[r2SCAN] rhombohedral AuCrS2 (R-3m), neutral H interstitial defect, supercell of 32 atoms (remark: doubtful): net spin moment of the cell = 0.006 μB, largest spin moment on one atom = 2.963 μB
[MS2] rhombohedral Ga5AlN6 (R3), Fe-on-Ga substitution (site 1 of 3), dopant: Fe, 20%: net spin moment of the cell = 5 μB, largest spin moment on one atom = 3.891 μB
[rev-vdW-DF2] trigonal WMoSe3Te (P3m1), neutral W-on-Te antisite defect (next to 3 Mo), supercell of 36 atoms (remark: doubtful: the moment doesn't fit the electron count, so bands are partly filled on this k-mesh): net spin moment of the cell = 1.241 μB, largest spin moment on one atom = 0.509 μB
[PBE] SiO2 (P1), Al substituting for Si (site 3 of 4), 1 in 16: net spin moment of the cell = 1 μB, largest spin moment on one atom = 0.267 μB
[mBJ] AlBN2 (Pm), neutral B vacancy, 32-atom cell: net spin moment of the cell = 1 μB, largest spin moment on one atom = 0.328 μB
[PBE] β-Bi2Ti4O11, Sn-on-Bi substitution, substituted fraction x = 1/4: net spin moment of the cell = 1 μB
[r²SCAN+rVV10] fergusonite YTaO4 (C2/c), Ca-on-Y substitution, substituted fraction x = 1/4: net spin moment of the cell = 0.935 μB, largest spin moment on one atom = 0.120 μB
[PBE] Ge4Te3Se, Sb-on-Te substitution (site 2 of 2) in a sheet, dopant: Sb, 8.33% (remark: doubtful): net spin moment of the cell = 0.941 μB
[PBE] trigonal Ti2Si3C5 (P3m1), Sc-on-Ti substitution (site 1 of 2), substituted fraction x = 1/6 (remark: doubtful): net spin moment of the cell = 0.440 μB, largest spin moment on one atom = 0.045 μB
[PBE] rhombohedral MgZnGe2O6 (R3), Ga-on-Ge substitution (site 2 of 2), dopant: Ga, 12.5%: net spin moment of the cell = 0.998 μB, largest spin moment on one atom = 0.076 μB
[rev-vdW-DF2] tetragonal Tl4CdOCl4 (I4/mmm), neutral Tl vacancy, supercell of 30 atoms: net spin moment of the cell = 0.997 μB, largest spin moment on one atom = 0.203 μB
[rev-vdW-DF2] trigonal ScGe2SbTe5 (P3m1), neutral Te-on-Ge antisite defect (site 1 of 2), supercell of 36 atoms (remark: doubtful: the moment doesn't fit the electron count, so bands are partly filled on this k-mesh): net spin moment of the cell = 1.334 μB, largest spin moment on one atom = 0.270 μB